{"formula": "single Mo atom on unsupported graphene with a six-carbon pore, one hexagon in size, whose 6 pore-edge atoms are substituted by O", "xc": "RPBE on r²SCAN+rVV10 geometries", "remark": "the same calculation in r2SCAN+rVV10 missed its lab check", "binding energy at the most stable site, relative to the free atom (positive = bound) [eV]": 1.52, "transition-state energy for penetration relative to the free atom [eV]": 0.44, "most favorable site energy, adatom on the perfect sheet as reference [eV]": -1.70, "transition-state energy for passing through the sheet, relative to an adatom on the pristine sheet [eV]": 0.26}
{"formula": "InGaZnO4 in the amorphous phase", "case": "Zn atom (bonded to 4 O; to 3 O without the defect; 3.12 Å from the defect) at interstitial H (charge -1; as a hydroxyl; nearest metals Ga at 2.4 Å, In at 2.5 Å, In at 2.7 Å, In at 2.9 Å and In at 3.1 Å)", "xc": "LAK on r²SCAN geometries", "remark": "such values missed their lab check; a learned potential made the glass; metals trap two of the electrons, and in HSE06 such forms are almost never as stable as charge +1; includes a lasting rearrangement of the glass", "⁶⁷Zn C_Q [MHz]": 19.4}
{"formula": "the reaction MoH2Cp2* → MoH2(cyclo[CCHCHCHCH])(Cp)* + H* on Mo(321)", "xc": "optB88-vdW//rev-vdW-DF2", "remark": "this method puts whole depositions too far uphill", "energy of reaction with all species adsorbed separately [eV]": -1.28}
{"formula": "S-site I in free-standing 2H-MoS2 single layer", "xc": "r²SCAN+rVV10", "remark": "a further charge may be stable", "thermodynamically stable charge state with the Fermi level at mid-gap [e]": 1}
{"formula": "alpha-Al2O3", "case": "N-C pair (N_O–C_O), charge 0, spin 1/2, about C1 symmetry, nucleus: Al with 5 O at 1.84 to 2.01 Å and 1 N at 1.92 Å, 2.81 Å from the atom with the most spin", "xc": "HSE06", "remark": "the sign means little, as η is near 1", "²⁷Al C_Q [MHz]": 4.52, "asymmetry of the EFG tensor": 0.94}
{"formula": "VOCl3 on α-cristobalite SiO2(101) with 4.9 single silanols per nm²", "case": "molecular adsorption, coverage 0.61 nm⁻²", "xc": "r²SCAN+rVV10", "E_def(surface) [eV]": 0.16, "ΔE_def of the adsorbate [eV]": 0.55, "interaction energy between the deformed adsorbate and the deformed surface [eV]": -1.24, "nonlocal correlation contribution to the adsorption energy (dispersion) [eV]": -0.30, "ΔE_ZPE on adsorption [eV]": 0.02, "highest harmonic wavenumber of the adsorbate [cm^-1]": 1081}
{"formula": "gaseous Ti(NH3)", "case": "name: amminetitanium", "xc": "B2GP-PLYP-D3(BJ)//ωB97X-D3(BJ)", "remark": "the singlet is spin-contaminated, so the true gap is probably about twice this", "S–T gap E_singlet − E_triplet (without ZPVE) [eV]": 0.53}
{"formula": "a free-standing (110) film of 8 cation layers cut from polar orthorhombic (Pca21) ZrO2", "case": "polar axis c, with 3 × (O added as a peroxide) on each face per 37 Å² cell", "xc": "r²SCAN+rVV10", "remark": "not checked against measurements", "σ_surf along the 5.08 Å cell vector (tension-positive convention) [N/m]": -3.47, "tension-positive surface stress at right angles to the cell's 5.08 Å side [N/m]": -1.23, "shear surface stress abs(f_12) (axis 1 along the 5.08 Å lattice vector) [N/m]": 0.01}
{"formula": "bare W(110)", "case": "reaction Cl* + H* → HCl (ligand's removal by adsorbed hydrogen; following HCl → Cl* + H*), 1.13 nm² cell", "xc": "RPBE//r²SCAN+rVV10", "remark": "not checked against measurements", "activation barrier [eV]": 2.15, "activation energy of the reverse reaction starting from the adsorbed products [eV]": 0.01, "overall activation energy, largest rise from any state to a later one, with desorption included [eV]": 2.15}
{"formula": "first transition state of the Si-N bond-breaking wet-etch reaction of Si(OH)F2-NHSiH3 (SiN_x cluster model) with aqueous HF2⁻", "case": "3 further explicit waters, etchant at 1 mol/L, associative path; at this point: Si-F forms", "xc": "B3LYP-D4/C-PCM", "r(Si–N_leaving) [Å]": 1.697, "absolute value of the imaginary frequency [cm^-1]": 141, "length of the forming Si–F bond [Å]": 2.343, "bond angle between the attacking and departing groups [°]": 80}
{"formula": "the reaction MoI* + H* → Mo* + HI* on Si-terminated hexagonal MoSi2(10-11)", "xc": "optB88-vdW//rev-vdW-DF2", "remark": "the same calculation in rev-vdW-DF2 missed its lab check", "activation barrier with respect to the separately adsorbed reactants [eV]": 2.44}
{"formula": "amorphous indium gallium zinc oxide with an atomic ratio of In:Ga:Zn = 1:1:2", "case": "O atom (bonded to 2 In and 1 Zn at 1.91 to 2.07 Å), defect-free, melt-quenched sample 6", "xc": "HSE06 on r²SCAN geometries", "remark": "such values missed their lab check; a learned potential made the glass", "¹⁷O quadrupolar coupling constant C_Q [MHz]": 3.47}
{"formula": "wurtzite AlN with In on 8.33% of the cation sites", "case": "(0001) film at -2% biaxial strain, one quasi-random Al44In4N48 cell, uniform polarization reversal through the layered hexagonal structure", "xc": "r²SCAN+rVV10", "remark": "this method missed its lab check; real films switch at far lower fields", "intrinsic E_c from the steepest slope of the path (forward) [MV/cm]": 49.8, "intrinsic switching field from the maximum slope of the energy path, backward [MV/cm]": 49.8}
{"formula": "monoclinic Ga2O3", "case": "C interstitial (C_i), charge +3, spin 1/2, about Cs symmetry, nucleus: C with 3 O at 1.35 to 1.37 Å, part of the defect and with the most spin", "xc": "r²SCAN on HSE06 geometries", "remark": "this charge is never the stable one; in a test radical the isotropic part was over 25% off the all-electron value", "isotropic ¹³C hyperfine coupling constant [MHz]": 380, "¹³C anisotropic hyperfine parameter b (A∥ = a + 2b) [MHz]": 66.3}
{"formula": "amorphous indium gallium zinc oxide with an atomic ratio of In:Ga:Zn = 1:3:2", "case": "O atom (bonded to 1 In, 1 Ga and 2 Zn at 1.94 to 2.18 Å), defect-free, melt-quenched sample 2", "xc": "r2SCAN", "remark": "such values missed their lab check; a learned potential made the glass", "¹⁷O quadrupolar coupling constant C_Q [MHz]": -1.38, "asymmetry η_Q of the quadrupole coupling tensor": 0.53}
{"formula": "isolated system of one neutral magnesium atom and one neutral cesium atom", "case": "lowest electronic state found, classical scattering, repulsive part of the potential, vs. center-of-mass energy", "xc": "scalar-relativistic ωB97M-V", "remark": "not checked against measurements", "momentum-transfer cross section at 100 eV [Å²]": 4.37, "momentum-transfer cross section at 300 eV [Å²]": 2.40, "momentum-transfer cross section at 1000 eV [Å²]": 1.19, "momentum-transfer cross section at 3000 eV [Å²]": 0.557}